Calculated properties

Q: What does r²SCAN+U give for MnSiO3 [Pbcn]?
A: The average Mn vibrational frequency ω_av is 189 cm⁻¹, the average Si vibrational frequency ω_av is 584 cm⁻¹ and the average O vibrational frequency ω_av is 493 cm⁻¹.

Q: What does r²SCAN+U give for Ag2NiPdO4 [P2/m]?
A: The average Ag vibrational frequency ω_av is 120 cm⁻¹, the average Ni vibrational frequency ω_av is 234 cm⁻¹, the average Pd vibrational frequency ω_av is 266 cm⁻¹ and the average O vibrational frequency ω_av is 471 cm⁻¹.

Task: estimate the r2SCAN result for BiGeSbO6 [P-31c].
Answer: average Bi vibrational frequency ω_av 92 cm⁻¹, average Ge vibrational frequency ω_av 277 cm⁻¹, average Sb vibrational frequency ω_av 241 cm⁻¹ and average O vibrational frequency ω_av 457 cm⁻¹

Task: estimate the r2SCAN result for Bi6SeO12 [R-3].
Answer: average Bi vibrational frequency ω_av 107 cm⁻¹, average Se vibrational frequency ω_av 285 cm⁻¹ and average O vibrational frequency ω_av 360 cm⁻¹

Q: What does r2SCAN give for Bi2Ti4O11 [C2/c]?
A: The average Bi vibrational frequency ω_av is 97 cm⁻¹, the average Ti vibrational frequency ω_av is 308 cm⁻¹ and the average O vibrational frequency ω_av is 411 cm⁻¹.

Q: What does r²SCAN+rVV10 give for MnSn2Te4 [C2/m]?
A: The average Mn vibrational frequency ω_av is 135 cm⁻¹, the average Sn vibrational frequency ω_av is 90 cm⁻¹ and the average Te vibrational frequency ω_av is 88 cm⁻¹.

Q: What does r2SCAN give for Zn3MnSe4 [I-42m]?
A: The average Zn vibrational frequency ω_av is 143 cm⁻¹, the average Mn vibrational frequency ω_av is 166 cm⁻¹ and the average Se vibrational frequency ω_av is 156 cm⁻¹.

Task: estimate the r2SCAN result for CdSb2O6 [P-31m].
Answer: average Cd vibrational frequency ω_av 116 cm⁻¹, average Sb vibrational frequency ω_av 239 cm⁻¹ and average O vibrational frequency ω_av 472 cm⁻¹